First-principles data

compound; symmetry; system; theory; remark; surface energy σ [J/m^2]
Ca₂Si₂SrZn₂; No. 166; (112̄0)-oriented surface, 8.3 Å film; HSE12s; doubtful: it includes the strain energy of another functional's geometry; 0.91
Hf2PdGe2; P4/mbm; (100) surface, 13.1 Å film; HSE12; doubtful: it includes the strain energy of another functional's geometry; 1.95
AlAsGaSb; No. 25; (100)-oriented surface, 10.5 Å film; HISS; doubtful: it includes the strain energy of another functional's geometry; 0.72
MoRh₂Ti₃; No. 123; (110)-oriented surface, 4.4 Å film; DFT-LDA; doubtful: it includes the strain energy of another functional's geometry; 2.54
TaV₅W₄; No. 123; (101)-oriented surface, 9.0 Å film; r²SCAN+SOC; doubtful: it includes the strain energy of another functional's geometry; 3.38
InSb2Se; P-1; (010) surface, 7.0 Å film; GGA-PBEsol; -; 0.07
S₅TeZn₆; No. 5; (100)-oriented surface, 11.6 Å film; r²SCAN+D3(BJ)-ATM; -; 0.65
BaCaTe₄; No. 125; (100)-oriented surface, 10.3 Å film; GGA-PBEsol; -; 0.45
As₂In₂Mg; No. 194; (112̄0)-oriented surface, 8.1 Å film; HSE; doubtful: it includes the strain energy of another functional's geometry; 0.56
AsCSb₂Zr₄; No. 164; (112̄0)-oriented surface, 3.6 Å film; r²SCAN; -; 1.05
AlAuNb; No. 187; (112̄0)-oriented surface, 13.1 Å film; SevenNet-l3i5 (machine-learned potential); -; 1.24
La2CrO6; C2/c; (001) surface, 4.0 Å film; HSE; -; 0.66
CoGe₂Ni; No. 31; (010)-oriented surface, 5.3 Å film; SevenNet-l3i5 (machine-learned potential); -; 1.58
IO₂PbSb; No. 11; (010)-oriented surface, 10.6 Å film; HSE; doubtful: it includes the strain energy of another functional's geometry; 0.23
Nb4VC5; C2/m; (110) surface, 11.8 Å film; HSEsol; doubtful: it includes the strain energy of another functional's geometry; 3.39
Zn2NI; Pnma; (100) surface, 9.5 Å film; r²SCAN; -; 0.61
AsInO₄; No. 141; (100)-oriented surface, 10.3 Å film; WC; doubtful: it includes the strain energy of another functional's geometry; 0.48
F₆GaNi; No. 148; (101̄0)-oriented surface, 5.6 Å film; PET-OMat-S (machine-learned potential); -; 0.55
InMgZn; No. 187; (112̄0)-oriented surface, 6.9 Å film; GGA-PBEsol; -; 0.70
GaMgPd₂Sr; No. 119; (100)-oriented surface, 6.3 Å film; HSE; doubtful: it includes the strain energy of another functional's geometry; 0.89
B19 AuTi; -; (100)-oriented surface, 13.8 Å film; EAM (force field); -; 1.04
MoPt₅; No. 65; (010)-oriented surface, 17.7 Å film; MACE-MPA-0 (machine-learned potential); -; 1.63
AgCo₃Cu₂; No. 156; (112̄0)-oriented surface, 3.8 Å film; EAM (force field); -; 1.74
C₂NTi₆; No. 136; (101)-oriented surface, 8.7 Å film; GGA-PBEsol; -; 3.10